Calculated properties

compound, symmetry, method, result
TiSnS2, P3m1, r2SCAN+rVV10, NN Ti–S separation 2.42 angstrom; NN Sn–S separation 2.67 angstrom
LiNpSe2, R-3m, DFT-r2SCAN, formation energy -1.75 eV atom⁻¹
Zr3Fe, Pnma, DFT-r2SCAN, D(E_F) 0.92 per eV per atom
K6CdO4, P63mc, DFT-r2SCAN, energy spacing of the two uppermost valence bands 0.00 eV
CsGd(CO3)2, P-1, DFT-r2SCAN, average volume per atom 14.3 Å^3/atom
SrAgTeI, R-3m, r2SCAN+rVV10, average Bader charge of Ag 0.17 e; average Bader charge of Sr 1.50 e; average Bader charge of Te -0.90 e; average Bader charge of I -0.77 e
Ba2Ti2O5, Pmmm, r2SCAN+U, formation energy -3.15 eV atom⁻¹
InTi4Te8, R3m, r2SCAN+rVV10, average volume per atom 28.6 Å^3/atom